Ti$_{3}$NbSi$_{4}$ [Pm, monoclinic] by PBEsol => room-temperature resistivity 31.4 uOhm cm
NiRe$_{2}$O$_{8}$ (nickel(II) perrhenate) [P$\bar{3}$m1, trigonal], +1% biaxial strain in the (0001) plane by PBEsol => largest atomic spin magnetic moment 1.616 μ_B